Computed values

formula & space group & case & method & result \\
\hline
NpBi3 & Pm-3m & - & r2SCAN meta-GGA & mass density 11.90 g/cm³; decomposition energy (negative if stable) 80 meV/atom; cohesive energy 3.10 eV per atom; D(EF) 0.60 per eV per atom \\
WMo2O6 & P42/mnm & - & Boltzmann equation in r²SCAN & off-diagonal fraction κOD/κL at 300 K (BTE, r2SCAN) 8.52 %; average phonon broadening relative to mode frequency at 300 K from the BTE with the r2SCAN functional 2.79 % \\
orthorhombic Cu2CdGeS4 & - & (010) slab & r2SCAN meta-GGA & IP 5.25 eV \\
stannite CuZn2GaSe4 & - & - & HSE06 hybrid DFT & phonon thermal conductivity in the direction of highest conductivity at 300 K from HSE06 Boltzmann transport calculations 9.26 W m-1 K-1 \\
ScNi4P3 & Pnma & wavelength: 633, thickness: 10 & r2SCAN meta-GGA & average 400–700 nm optical absorption per particle volume for a small spherical nanoparticle in water 16.9 μm² per μm³; average 700–1350 nm optical absorption per particle volume for a small spherical nanoparticle in water 5.6 μm² per μm³; avg. imaginary dielectric constant from band-to-band transitions (800–2500 nm) 37.2 \\
Y3PdAl3Si2 & P-62m & - & r2SCAN meta-GGA & net magnetic moment μ 0.00 Bohr magnetons per atom \\
CdSnAsP & I212121 & - & r2SCAN meta-GGA & net magnetic moment μ 0.00 Bohr magnetons per atom \\
pyrite-type RhSe2 & Pa-3 & - & r2SCAN meta-GGA & shear modulus 56 GPa; elastic modulus (E) 146 GPa \\
Zn2SeS & P-4m2 & - & r²SCAN, Reuss's bound at 300 K & bulk modulus in the Reuss approximation at T = 300 K from the r2SCAN meta-GGA 69.3 GPa \\
double perovskite LiSr2ReO6 & I4/m & - & r2SCAN meta-GGA & electronic part of the relative permittivity at the r²SCAN level 4.39 \\
BaPb2Bi2 & R-3m & - & r2SCAN meta-GGA & ΔEf -0.50 eV per atom \\
K2LiGaF6 & Fm-3m & temperature: 300 & Boltzmann equation in PET-MAD, on a structure that the potential relaxed and DFT didn't & average phonon thermal conductivity at 300 K from Boltzmann transport with an ML potential 2.43 W m-1 K-1; maximum directional lattice thermal conductivity κ_lat at T = 300 K (BTE with MLIP force constants) 2.43 W m-1 K-1; smallest principal value of the MLIP-based BTE lattice thermal conductivity tensor at 300 K 2.43 W m-1 K-1; ratio of κL along the most conductive direction to that along the least conductive at 300 K (Boltzmann transport, ML interatomic potential) 1.00; mean lattice contribution to the thermal conductivity at 300 K with all elements monoisotopic (Boltzmann equation, machine-learnt potential) 2.43 W m-1 K-1; mean relative phonon linewidth at 300 K (BTE, machine-learning potential) 4.75 % \\
V3MoO6 & R3 & start: HSE06 & G0W0@HSE06 & Eg (G0W0/HSE06) 2.07 eV; smallest same-spin direct gap from G0W0 on top of HSE06 2.12 eV; spin splitting of the conduction band edge (HSE06+G0W0) 0.00 eV; VBM exchange splitting ΔEex (G₀W₀/HSE06) 0.00 eV \\
PrPdAl & P-62m & - & linear response in r²SCAN & λep 0.49 \\
PrThCo4 & Pmmm & (010) slab & r2SCAN meta-GGA & surface energy per unit area 1.69 J m⁻² \\
V2Si2O7 & P-1 & - & r²SCAN+U, with HSE06's ε∞ & highest phonon frequency at Γ with the non-analytical term correction 1289 cm^-1 \\